Computed values

formula, space group, case, theory, remark, result, lab value
VGaF6, R-3, +0.75% biaxial strain in the (0001) plane, r²SCAN, -, frequency of the lowest Γ-point optical mode (negative values denote imaginary frequencies) 131.4 cm⁻¹, -
Pt2Rh, I4/mmm, -, optB88-vdW, -, calculated VBM–CBM gap 0.00 eV, -
CuZn2GaTe4, I-42m, +1.6% equibiaxial strain in (100), HSE, -, volume per atom 28.7 Å³/atom, -
ordered Cd0.75Zn0.25Pt, I4/mmm, -, PET-OMAD-S (machine-learned potential), without LO-TO splitting, ω_max(Γ) 193 cm⁻¹, -
PdPtNi8, P4/m, -, r²SCAN, -, calculated VBM–CBM gap 0.00 eV, -
NaAgC2, P4/mmm, -, optB86b-vdW, -, frequency of the lowest Γ-point optical mode (negative values denote imaginary frequencies) 99.11 cm⁻¹, -
TiNb2Mo3, Cmm2, +1.2% equibiaxial strain in (100), TPSS, -, DOS within ~0.2 eV of EF 1.055 states/eV per atom, -
Rh7Ga, Fm-3m, +1.6% axial strain in the [001] direction, GFN1-xTB (tight binding), -, volume per atom 13.7 Å³/atom, -
Sr2AsCl, R-3m, -, HSE12, -, calculated VBM–CBM gap 2.31 eV, -
CaMnBr4Cl2, C2, -, DFT-LDA, -, calculated VBM–CBM gap 0.77 eV, -
Mo3Ru2Cu, P4/mmm, -, r²SCAN, -, mass density 10.72 g/cm3; mean NN distance 2.700 Å; unit-cell parameter a 2.744 Å; c-axis length 11.39 Å; average Mo-site bond length (8 nearest neighbors) 2.714 Å, -
ordered Cs0.5Li0.5Cl, P4/nmm, -, DFT-LDA, -, calculated Eg (direct) 5.577 eV, -
TiMo3S2Se6, P3m1, -, rVV10, -, volume per atom 20.9 Å³/atom, -
Pd2ZnAl, Fm-3m, -, r²SCAN, -, DOS within ~0.4 eV of EF 0.353 states/eV per atom; highest Γ-point phonon frequency of the simulation cell 288.2 cm⁻¹, -
Nb2Cr3Mo, R-3m, +1% equibiaxial strain in (0001), GGA-PBEsol, -, volume per atom 14.4 Å³/atom, -
HgTe, F-43m, +1.2% equibiaxial strain in (001), WC, -, frequency of the lowest Γ-point optical mode (negative values denote imaginary frequencies) 120.4 cm⁻¹, -
ScNbP2, R-3m, on the lattice of ScZrP2, DFT-LDA, -, calculated VBM–CBM gap 0.00 eV, -
L10 VIr, P4/mmm, -, r²SCAN, -, DOS within ~0.2 eV of EF 1.032 states/eV per atom; mean Fermi speed 4.577 10⁵ m/s, -
In5AlP4As2, P3m1, +1.6% equibiaxial strain in (0001), SCAN, -, calculated VBM–CBM gap 0.73 eV, -
ordered In0.25Ga0.75N, R3m, -, GFN1-xTB (tight binding), -, frequency of the lowest Γ-point optical mode (negative values denote imaginary frequencies) 59.31 cm⁻¹, -
TiRu3, P63/mmc, -, GGA-PBEsol, -, volume per atom 13.8 Å³/atom, -
ordered W0.5Mo0.5Rh3, P-6m2, -, vdW-DF2, doubtful: it includes the strain energy of another functional's geometry, formation enthalpy -0.11 eV atom⁻¹, -
KRhSe2, R-3m, -, GGA-PBEsol, without LO-TO splitting, ω_max(Γ) 235 cm⁻¹, -
NbMn4Mg, F-43m, -, GGA-PBEsol, without LO-TO splitting, ω_max(Γ) 365 cm⁻¹, -
MgHfPd2, Fm-3m, +1% equibiaxial strain in (111), r²SCAN, -, DOS within ~0.2 eV of EF 0.540 states/eV per atom; mean Fermi speed 6.468 10⁵ m/s; energy relative to the unstrained structure 2.220 meV per atom; mean biaxial stress (tension positive) 2.100 GPa, -
rock-salt MgO, -, -0.8% axial strain in the [110] direction, G0W0+BSE, -, index of refraction n at a wavelength of 589 nm accounting for electron-hole attraction 1.770, unstrained MgO (Fm-3m): refractive index 1.736 (visible spectrum)
Ca2LaTaO6, C2/m, -, GGA-PBEsol, -, bulk elastic modulus 139 GPa, -
Ga3B2As5, R3m, -, r²SCAN, -, unit-cell parameter a 3.764 Å; c-axis length 46.56 Å; mass density 5.278 g/cm3; mean NN distance 2.237 Å, -
FeAsSiO, P4mm, -, r²SCAN, "not the ground state; doubtful: the run may have ended in a false, metastable or unconverged electronic or spin state", formation enthalpy -0.26 eV atom⁻¹, -
SnPb2CGe2, I-4m2, -, HSE, without LO-TO splitting, ω_max(Γ) 434 cm⁻¹, -
ordered Ta0.5Nb0.5SiC2, P3m1, -3% equibiaxial strain in (10-10), r²SCAN, -, c-axis length 10.74 Å; mass density 6.663 g/cm3; mean NN distance 1.919 Å; shortest center-to-vertex distance in the Si coordination polyhedron 1.873 Å; d_max from Si to its first coordination shell 1.944 Å; out-of-plane strain ε⊥ for the (10-10) orientation 1.833 %, -
BaSbBi, Cmmm, at 4.5 GPa, GGA-PBEsol, -, frequency of the lowest Γ-point optical mode (negative values denote imaginary frequencies) -57.89 cm⁻¹, -